DFT (PBEsol) gives LiBeAs(100) (space group P4/nmm) (9.4 Å film) (remark: doubtful: it includes the strain energy of another functional's geometry) a surface energy of 0.7 J/m2. DFT (r2SCAN) predicts that Ti$_2$Ag(110) (space group I4/mmm) (16.1 Å film) has a surface energy of 2.1 J/m2. DFT (PBE) gives Nb$_4$CNS$_2$(11-20) (space group P-3m1) (8.3 Å film) a surface energy of 1.5 J/m2. Stillinger-Weber (force field) predicts that the (11-20) surface of wurtzite CdS (space group P63mc) (10.3 Å film) has a surface energy of 0.9 J/m2. DFT (PBEsol) predicts that PdNi(10-10) (space group R-3m) (4.6 Å film) has a surface energy of 2.0 J/m2. DFT (PBEsol) predicts that TaNbCN(100) (space group Pmm2) (7.8 Å film) has a surface energy of 3.0 J/m2. DFT (PBEsol) gives the (100) surface of RuB2 (space group Pmmn) (4.3 Å film) a surface energy of 3.1 J/m2. DFT (PBE) gives CrB-type NiB(001) (7.4 Å film) (remark: doubtful: it includes the strain energy of another functional's geometry) a surface energy of 2.5 J/m2. MEAM (force field) gives the (0001) surface of MnCo2 (space group P-3m1) (6.0 Å film) a surface energy of 1.8 J/m2. DFT (PBEsol) gives ordered Ta$_{0.5}$Nb$_{0.5}$N(10-10) (space group P-3m1) (5.0 Å film) a surface energy of 2.3 J/m2. MACE-MPA-0 (machine-learned potential) predicts that the (001) surface of cassiterite (SnO$_2$) (6.5 Å film) has a surface energy of 1.7 J/m2. PET-OMAD-S (machine-learned potential) predicts that rock-salt PbSe(001) (space group Fm-3m) (6.2 Å film) has a surface energy of 0.2 J/m2. DFT (PBEsol) gives Li$_2$ZrF$_6$(10-10) (space group P-31m) (12.9 Å film) a surface energy of 0.3 J/m2. DFT (PBE) gives L12 MnNi$_3$(111) (4.1 Å film) a surface energy of 2.0 J/m2. DFT (PBEsol) predicts that RuNiGe$_2$(010) (space group Pmn2$_1$) (11.2 Å film) has a surface energy of 2.5 J/m2. PET-OMat-S (machine-learned potential) predicts that the (010) surface of NiCuAl (space group Cm) (5.5 Å film) has a surface energy of 1.7 J/m2.